Simulation summary

formula & measured & theory & mean electron effective mass [electron masses] \\
\hline
R-Nb$_2$O$_5$ & Nb2O5 (phase not stated): electron mass 3 m_e (density-of-states) & HSE06+D3(BJ) & 0.62 \\